DFT results

According to r²SCAN, Mo with Si in solid solution (600 K) has a free energy of grain boundary segregation of -0.974 eV, a minimum segregation energy of -1.487 eV and a solute-induced volume change ΔV per solute atom of -3.534 Å^3.

At the r²SCAN level, Au with Zr in solid solution (450 K) shows a free energy of grain boundary segregation of -0.212 eV, a minimum segregation energy of -0.258 eV and a solute-induced volume change ΔV per solute atom of 3.695 Å^3.